{"formula": "HfZrTi2Si8", "sg": "Amm2", "case": "+1% biaxial strain in the (001) plane", "xc": "r2SCAN", "theoretical band gap [eV]": 0.00}